DFT results

At the r2SCAN+D3(BJ)-ATM level, SnSr₂O₄ (space group Pbam, orthorhombic) shows a formation energy per atom of -2.66 eV atom⁻¹. At the RPA@r2SCAN level, IrCdAgH₆ (space group F4̄3m, cubic) shows a formation energy per atom of 0.07 eV atom⁻¹.